Task: estimate the HSE06 result for Zn replacing Ge in ordered GeSe0.75S0.25 [#2] (at the 2i position of the ordered alloy, a site surrounded by 1 S and 2 Se atoms at 2.53 Å on average).
Answer: distance from the Zn atom to its nearest neighbour, S (charge 0) 2.27 Å, displacement of the Zn atom from the lattice site (charge 0) 0.80 Å, distance from the Zn atom to its nearest neighbour, S (charge -2) 2.53 Å and displacement of the Zn atom from the lattice site (charge -2) 0.38 Å